{"compound": "wurtzite ZnO with Be on 25% of the cation sites", "system": "(0001) film at -2% biaxial strain, one quasi-random Zn36Be12O48 cell", "method": "r2SCAN+rVV10", "average Born effective charge of Zn perpendicular to the c axis [e]": 2.01, "mean transverse (Born) effective charge Z*T of Zn for displacement and polarization along c [e]": 2.11, "average Born effective charge of Be perpendicular to the c axis [e]": 1.92, "mean transverse (Born) effective charge Z*T of Be for displacement and polarization along c [e]": 1.97, "average Born effective charge of O perpendicular to the c axis [e]": -1.99, "mean transverse (Born) effective charge Z*T of O for displacement and polarization along c [e]": -2.08}
{"compound": "wurtzite-type Zn0.67Mg0.33O containing Hf at 2.08% of cation sites and charge-balancing cation vacancies at 2.08% of cation sites", "system": "zero external stress, random alloy modelled by one Zn30Mg16HfO48 SQS", "method": "r2SCAN+rVV10", "average Born effective charge of Zn perpendicular to the c axis [e]": 2.01, "mean transverse (Born) effective charge Z*T of Zn for displacement and polarization along c [e]": 2.05, "average Born effective charge of Mg perpendicular to the c axis [e]": 1.89, "mean transverse (Born) effective charge Z*T of Mg for displacement and polarization along c [e]": 2.01, "average Born effective charge of Hf perpendicular to the c axis [e]": 3.81, "mean transverse (Born) effective charge Z*T of Hf for displacement and polarization along c [e]": 4.71}
{"compound": "wurtzite Zn0.67Mg0.33O with 8.33% of the anions replaced by Se", "system": "zero external stress, random alloy modelled by one Zn32Mg16O44Se4 SQS", "method": "r2SCAN+rVV10", "average Born effective charge of Zn perpendicular to the c axis [e]": 2.02, "mean transverse (Born) effective charge Z*T of Zn for displacement and polarization along c [e]": 2.10, "average Born effective charge of Mg perpendicular to the c axis [e]": 1.95, "mean transverse (Born) effective charge Z*T of Mg for displacement and polarization along c [e]": 2.04, "average Born effective charge of Se perpendicular to the c axis [e]": -1.33, "mean transverse (Born) effective charge Z*T of Se for displacement and polarization along c [e]": -1.65}
{"compound": "wurtzite ZnO with 4.17% Cd on the cation sublattice", "system": "zero external stress, random alloy modelled by one Zn46Cd2O48 SQS", "method": "r2SCAN+rVV10", "average Born effective charge of Zn perpendicular to the c axis [e]": 2.10, "mean transverse (Born) effective charge Z*T of Zn for displacement and polarization along c [e]": 2.14, "average Born effective charge of Cd perpendicular to the c axis [e]": 2.19, "mean transverse (Born) effective charge Z*T of Cd for displacement and polarization along c [e]": 2.26, "average Born effective charge of O perpendicular to the c axis [e]": -2.10, "mean transverse (Born) effective charge Z*T of O for displacement and polarization along c [e]": -2.15}
{"compound": "wurtzite ZnO with 16.7% Be on the cation sublattice", "system": "zero external stress, random alloy modelled by one Zn40Be8O48 SQS", "method": "r2SCAN+rVV10", "average Born effective charge of Zn perpendicular to the c axis [e]": 2.05, "mean transverse (Born) effective charge Z*T of Zn for displacement and polarization along c [e]": 2.11, "average Born effective charge of Be perpendicular to the c axis [e]": 1.95, "mean transverse (Born) effective charge Z*T of Be for displacement and polarization along c [e]": 1.97, "average Born effective charge of O perpendicular to the c axis [e]": -2.03, "mean transverse (Born) effective charge Z*T of O for displacement and polarization along c [e]": -2.09}
{"compound": "polar orthorhombic (Pca21) Hf0.5Zr0.5O2 with Zn on 3.12% of the cation sites and compensating vacancies on 1.56% of the O sites", "system": "(001) film at -2% biaxial strain, one quasi-random Zr16Hf15ZnO63 cell", "method": "r2SCAN+rVV10", "mean Z* of Zn [e]": 2.42, "mean Z* of Hf [e]": 5.23, "mean Z* of Zr [e]": 5.32, "mean Z* of O [e]": -2.63}